At the GGA-PBEsol level, Ba3SrTa2S9 (P-3m1, No. 164) shows a lowest Γ-point phonon frequency excluding acoustic modes (imaginary reported as negative) of -88.42 cm⁻¹.
At the GGA-PBEsol level, LaMnSbO6 (P312, No. 149) (-2% isotropic strain within the (10-10) plane) shows a lowest Γ-point phonon frequency excluding acoustic modes (imaginary reported as negative) of 114.2 cm⁻¹.
At the MACE-MPA-0 (machine-learned potential) level, LaSb2O4I (P4/mmm, No. 123) shows a lowest Γ-point phonon frequency excluding acoustic modes (imaginary reported as negative) of 10.12 cm⁻¹.
According to r²SCAN, Au2As (Fm-3m) has a lowest Γ-point phonon frequency excluding acoustic modes (imaginary reported as negative) of 70.14 cm⁻¹.
According to GGA-PBEsol, BaRh2Mg3 (P6/mmm) has a lowest Γ-point phonon frequency excluding acoustic modes (imaginary reported as negative) of 64.47 cm⁻¹.
At the GGA-PBEsol level, CaGa2Se2Te2 (Cccm, No. 66) shows a lowest Γ-point phonon frequency excluding acoustic modes (imaginary reported as negative) of 36.79 cm⁻¹.
According to r²SCAN, cubic TiS2 (Fd-3m) (-2.25% biaxial strain in the (110) plane, other dimensions held) has a lowest Γ-point phonon frequency excluding acoustic modes (imaginary reported as negative) of 39.57 cm⁻¹.
At the GGA-PBEsol level, Mo3Rh2Co (P-6m2, No. 187) (external pressure of 4 GPa) shows a lowest Γ-point phonon frequency excluding acoustic modes (imaginary reported as negative) of 76.05 cm⁻¹.
According to PET-OMat-S+D3(BJ) (machine-learned potential), Zn3S2Te (P3m1, No. 156) has a lowest Γ-point phonon frequency excluding acoustic modes (imaginary reported as negative) of 39.82 cm⁻¹, a direction-averaged lattice contribution to the thermal conductivity at 300 K of 7.926 W/m·K, a phonon thermal conductivity κph in the plane normal to c at 300 K of 8.839 W/m·K, a lattice thermal conductivity parallel to c (300 K) of 6.099 W/m·K and a lattice thermal conductivity (κxx + κyy + κzz)/3 at 300 K with one isotope per element of 8.199 W/m·K.
At the GGA-PBEsol level, TaPt2 (Cmcm, No. 63) shows a lowest Γ-point phonon frequency excluding acoustic modes (imaginary reported as negative) of 60.85 cm⁻¹.
According to r²SCAN, VFe2Si (Fm-3m, No. 225) (external pressure of 7.5 GPa) has a lowest Γ-point phonon frequency excluding acoustic modes (imaginary reported as negative) of 262.9 cm⁻¹.
According to GGA-PBEsol, AgLiIn2Se4 (I-4, No. 82) (using the NaLiIn2Se4 cell parameters) has a lowest Γ-point phonon frequency excluding acoustic modes (imaginary reported as negative) of 43.10 cm⁻¹.
According to r²SCAN, Mg3BN3 (P4/mmm) (started as P4/mmm) has a lowest Γ-point phonon frequency excluding acoustic modes (imaginary reported as negative) of 153.4 cm⁻¹, a direction-averaged lattice contribution to the thermal conductivity at 300 K of 17.02 W/m·K, a phonon thermal conductivity κph in the plane normal to c at 300 K of 19.10 W/m·K and a lattice thermal conductivity (κxx + κyy + κzz)/3 at 300 K with one isotope per element of 17.55 W/m·K.
According to PET-OMAD-S (machine-learned potential), CaZn2Al (R-3m, No. 166) has a lowest Γ-point phonon frequency excluding acoustic modes (imaginary reported as negative) of 126.0 cm⁻¹.
According to r²SCAN, GeSn9 (R3m, No. 160) (-1.5% isotropic strain within the (0001) plane) has a lowest Γ-point phonon frequency excluding acoustic modes (imaginary reported as negative) of 27.60 cm⁻¹.
According to GGA-PBEsol, ScAl2CNO (R-3m, No. 166) (+3% uniaxial deformation along [11-20], cell otherwise fixed) has a lowest Γ-point phonon frequency excluding acoustic modes (imaginary reported as negative) of 109.7 cm⁻¹.